DFT results

Calculations on the reaction Mo(PhMe)2* → Mo(PhMe)* + PhMe* on Mo(110) precovered with 9.1 NH per nm² (1.75 nm² cell) with harmonic transition-state theory on RPBE//rev-vdW-DF2 (remark: the layer has a lower arrangement that the search missed; the path may rise further; only an estimate, as no saddle converged; may be too fast, as any rise to the separated fragments isn't counted; the reactant is unbound in this method, so this means little) yield a log10(kf/s⁻¹) at 200 °C of 6.6, a log10(kf/s⁻¹) at 300 °C of 7.6 and a log10(kf/s⁻¹) at 400 °C of 8.3.